We ran r2SCAN meta-GGA on VSnS$_4$(0 0 1) surface (space group P2$_1$/c, monoclinic) (9.3 Å thick film) (remark: doubtful) and found that its specific surface energy is 0.24 J/m2.

When a neutral Zn vacancy (site 1 of 3) in MgCd2Zn3S6 (space group Cm) (36-atom cell) is calculated with r2SCAN meta-GGA (remark: doubtful: the moment doesn't fit the electron count, so bands are partly filled on this k-mesh), the net spin magnetization integrated over the cell is 1.881 Bohr magnetons and the largest local magnetic moment (spin contribution) is 0.264 Bohr magnetons.